First-principles data

At the r2SCAN level, Fe impurity in tantalum hemicarbide (No. 164) (rich limits set by the pure elements or spontaneous vacancies, ignoring other compounds) (remark: not checked against measurements) shows an equilibrium activation energy for diffusion by the interstitial mechanism, relative to its most stable site (Ta-rich limit) of 4.95 eV and an equilibrium activation energy for diffusion by the interstitial mechanism, relative to its most stable site (C-rich limit) of 6.04 eV.

At the optB86b-vdW on r²SCAN geometries level, Mn impurity in vanadium nitride (No. 187) (rich limits set by the pure elements or spontaneous vacancies, ignoring other compounds) (remark: not checked against measurements; this route is in doubt) shows an equilibrium activation energy for diffusion by the interstitial mechanism, relative to its most stable site (V-rich limit) of 7.34 eV and an equilibrium activation energy for diffusion by the interstitial mechanism, relative to its most stable site (N-rich limit) of 10.07 eV.